Computed values

At the transition-state theory on r2SCAN+rVV10 level, the reaction Si-CH3 + H2S → Si-SH + CH4 of one molecule with one Si-CH3 bond in Si22C22O33H66 model of organosilicate glass (SiCOH) with a methyl-to-silicon ratio of 1 (for one 1.85 Å Si–C bond selected for low product energy, attacked Si coordinated by 2 O and 2 C, leaving C by 3 H and 1 Si, at 111°, 111° and 112° to the breaking bond) (remark: not checked against measurements; the glass is a bond-switching model; no tunnelling or back reaction) shows a log10 prefactor (s⁻¹, incl. ZPE term, 25 °C) of 13.8, a log10 of the first-order rate constant in s⁻¹ at 400 °C for a molecule adjacent to the bond of -3.5, a log10 of the rate in s⁻¹, normalized per bond, at the equilibrium gas loading for 1 bar and 400 °C of -9.7, a log10 prefactor (s⁻¹, incl. ZPE term, 400 °C) of 13.2, a log10 of the first-order rate constant in s⁻¹ at 900 °C for a molecule adjacent to the bond of 3.4 and a log10 of the rate in s⁻¹, normalized per bond, at the equilibrium gas loading for 1 bar and 900 °C of -3.1.

At the ωB97M-V//ωB97X-D3(BJ) level, the gas-phase oxidative addition Pt(CH3)2(cod) + Cl2 → Pt(CH3)2(cod)Cl2 (cod: 1,5-cyclooctadiene) (remark: this method missed its lab check on transition metals' reaction enthalpies; a species has a lower, rearranged form; a species has a lower isomer) shows a 298 K reaction enthalpy of -162.1 kJ/mol, a ΔG of reaction at 100 °C and 1 bar of -101.3 kJ/mol, a ΔG of reaction at 200 °C and 1 bar of -84.8 kJ/mol, a ΔG of reaction at 300 °C and 1 bar of -68.4 kJ/mol and a ΔG of reaction at 400 °C and 1 bar of -52.1 kJ/mol.

At the r2SCAN+rVV10 level, a surface O atom (bonded to H and Si, and to Hf of the adsorbate; donating an H bond to O; 3.8 Å below the adsorbate-free surface's top heavy atom) beside reacted Hf(OMe)4 (turned into C4H13HfO4 (with H from the slab, on O)) on amorphous SiO2 surface with OSiMe3 and OH densities of 2.1 and 2.1 nm⁻², respectively (at a coverage of 0.69/nm²) (remark: one small patch, and a learned potential made the glass; the surface is metastable, as it has a lower form; other products may be lower) shows an O–H bond length of 0.97 Å, an O–Si bond length of 1.65 Å, an O–Hf(ads) bond length of 2.43 Å and a H···A contact length of the donated hydrogen bond (A = O) of 2.07 Å.

At the r2SCAN+rVV10 level, La,H-codoped monoclinic Hf0.5Zr0.5O2 (P21/c) with La on 6.25% of cation sites and H on 3.12% of anion sites (fully relaxed, single Hf15Zr15La2O62H2 SQS) (remark: not checked against measurements) shows a mean high-frequency relative permittivity of 4.75.

According to LAK on r2SCAN geometries, Zn2SnO4 (P4122) with Ga on 3.12% of the Zn sites (7.7×10²⁰ cm⁻³) (periodic array of neutral dopants, site beside 6 O, at the undoped r2SCAN lattice, site symmetry 2, no spin-orbit coupling) (remark: not checked against measurements; another form is close in energy, and other methods may prefer it) has a height of the Fermi level above the conduction band bottom for rigid-band doping of the pure crystal to the same free-electron density of 0.945 eV and a Fermi-level density of states N(E_F) for the same number of electrons in rigid host bands of 1.5e+21 per eV per cm³.

According to PBE0-D3(BJ)//ωB97X-D3(BJ), the gas-phase oxygen transfer IrCl(CO)2 + N2O → IrOCl(CO)2 + N2 (remark: the same calculation in ωB97M-V missed its lab check on activation energies; part of the path wasn't followed, so the barrier may be higher; strong spin-orbit coupling is left out; a far lower saddle may exist) has a ΔH‡(298 K) relative to separated reactants on the singlet surface of 107.6 kJ/mol.

According to LAK on r2SCAN geometries, a Ga atom (with a share of the trapped electrons; neighbours O at 1.85, 1.90 and 1.92 Å; nearest metal Zn at 2.57 Å; 1.43 Å from the defect) at an O vacancy (charge 0; the missing O was bonded to 1 Ga and 3 Zn; nearest metals Ga at 1.4 Å, Zn at 1.7 Å, Zn at 1.7 Å, Zn at 2.3 Å and Zn at 3.3 Å) in amorphous mixed oxide of indium, gallium and zinc in the atomic proportions 1:1:2 (remark: such values missed their lab check; a learned potential made the glass) has a ⁷¹Ga quadrupole coupling constant (C_Q) of -16.1 MHz and an asymmetry parameter of the nuclear quadrupole interaction of 0.52.

According to r2SCAN+rVV10 + transition-state theory with a kT/h prefactor, vacant O site near the boundary between non-crystalline HfO2 and non-crystalline SiO2 (model 2) (5.3 Å into the amorphous SiO2 from interface 1, total charge 0, reaction: Si-Si + HF → Si-F + H-Si) (remark: one path at one site in one model; not checked against measurements) has a decadic logarithm of the forward rate constant in 1/s, corrected for zero-point energy, at 125 °C of -0.8, a decadic logarithm of the forward rate constant in 1/s, corrected for zero-point energy, at 400 °C of 5.0, a log10 of the ZPE-corrected reverse rate constant in s⁻¹ at 125 °C of -28.4 and a log10 of the ZPE-corrected reverse rate constant in s⁻¹ at 400 °C of -11.3.

At the r2SCAN+rVV10 on rescaled rev-vdW-DF2 geometries level, Pd substituting for one Ti atom 0.6 Å beneath the Si/Ti-terminated (131) surface of C54 TiSi2 (crystal axes a, b, c in order of increasing length) (remark: the same calculation in rev-vdW-DF2 missed its lab check on pure metals) shows a formation energy of substitutional Pd on the Ti site (referenced to the elemental solids) of 0.60 eV and a segregation energy ΔE_seg referenced to a like site 4.6 Å beneath the surface (negative values favour this site) of -0.74 eV.

At the LAK on r2SCAN geometries level, an O atom (of a hydroxyl; neighbours Ga at 2.06 Å (which has 5 O), In at 2.12 Å (5 O); H at 0.993 Å; 0.99 Å from the defect) at interstitial H (charge -1; as a hydroxyl; nearest metals Ga at 2.4 Å, In at 2.4 Å, Ga at 2.5 Å, Zn at 2.6 Å and Ga at 2.7 Å) in amorphous mixed oxide of indium, gallium and zinc in the atomic proportions 1:4:1 (remark: such values missed their lab check; a learned potential made the glass; metals trap two of the electrons, and in HSE06 such forms are almost never as stable as charge +1) shows a ¹⁷O quadrupole coupling C_Q (eQV_zz/h) of -5.41 MHz and an asymmetry parameter of the nuclear quadrupole interaction of 0.71.

At the RPBE ΔSCF on r2SCAN+rVV10 geometries level, an N atom (bonded to 2 H and C, and to Ru of the surface; donating an H bond to O) of intact adsorbed (3-aminopropyl)triethoxysilane on Ru(0001), with a full layer of H in fcc hollows (coverage 0.63 per nm²) (remark: its lab check passed, but had no case like this; at best metastable, as a reacted form is lower) shows a N 1s binding energy (referenced to the Fermi level, calibrated to one measured line) of 399.15 eV.

According to RPBE//r2SCAN+rVV10, the reaction In(acnac)2* + F* + Hacnac(g) → In(acnac)3* + HF(g) (acnac = 4-iminopent-2-en-2-olate) at a top In atom (originally bonded to 6 F) on (01-12) InF3 surface (surface unit cell of 1.17 nm²) (remark: not checked against measurements; a state may be metastable; crowded by its periodic images) has a ΔE of ligand uptake of 2.22 eV.

According to optB88-vdW//rev-vdW-DF2, an adsorbed Cl atom on the Si-terminated NiSi2(111) surface precovered with 5.2 CH2CHCH2/nm² (1.15 nm² surface supercell) (remark: the same calculation in rev-vdW-DF2 missed its lab check on clean surfaces; the surface itself rearranges; the layer has a lower arrangement that the search missed; the search may have missed a lower arrangement of the layer) has an adsorption energy E_ads (negative = bound) of -3.60 eV and a coverage-induced change in adsorption energy from the clean surface (positive if weaker) of -0.04 eV.

According to optB88-vdW//rev-vdW-DF2, the reaction SiH3CH3* → CH3* + SiH3* on Si-terminated IrSi(011) (axes b < a < c) precovered with 2.5 CH2CHCH2 per nm² (1.57 nm² surface supercell) (remark: not checked against measurements; the layer rearranges into a higher form than its reference, and a lower one may exist) has a ΔE of reaction with adsorbates at infinite separation of -1.28 eV.

According to TASK on r2SCAN+rVV10 geometries, Ta-doped HfS2 (P3̅m1), 11.1% Ta_Hf, 1.7×10²¹ cm⁻³ (bulk layered structure, periodically repeated neutral impurities, r2SCAN+rVV10 lattice of the pure host, spin-orbit coupling not included) (remark: not checked against measurements; its carriers are neither clearly free nor bound) has an average energy of the spin-minority Ta d-derived level within the conduction band, referenced to the valence-band maximum of 2.58 eV, an E − E_V at the bottom of the minority-spin Ta d conduction-band level of 1.99 eV, a highest energy of the minority-spin Ta d-like states in the conduction band above the top of the valence band of 3.45 eV, an occupation of the minority-spin Ta d state in the CB of 0.0 % and a Ta-projected weight of the minority-spin Ta d level within the conduction band of 34 %.

According to DFT (PBEsol), perovskite-structured KNbO3 (biaxially strained (111) film, ε = -2%, space group R3m, pseudo-cubic frame with a ≤ b ≤ c) (remark: not checked against measurements; the cell is polar, so this may be a frozen ferroelectric's response) has a polarization estimated from nominal ionic charges of 23.1 μC cm⁻².